When ordered Ge0.75Si0.25 [C2/m] is calculated with MACE-MPA-0 (machine-learned potential), the average volume per atom is 22 Å³ per atom.
When Sb3As [R-3m] is calculated with PET-OMat-S (machine-learned potential), the average volume per atom is 30 Å³ per atom.
When Sb2STe2 [C2/m] is calculated with DFT (PBE), the average volume per atom is 32 Å³ per atom.
We ran SevenNet-0 (machine-learned potential) on ordered Sc0.4In0.4Al0.2N [Imm2] and found that its average volume per atom is 12 Å³ per atom.
When Mg2ZnAl2Si3N8 [Pm] is calculated with DFT-LDA, the average volume per atom is 10 Å³ per atom.
We ran EAM (force field) on TaMo3 [Fm-3m] and found that its average volume per atom is 16 Å³ per atom.
We ran r2SCAN meta-GGA on VGe2Sb [R3m] and found that its average volume per atom is 20 Å³ per atom.
We ran MACE-MPA-0 (machine-learned potential) on Al4SiO8 [C2/m] and found that its average volume per atom is 10 Å³ per atom.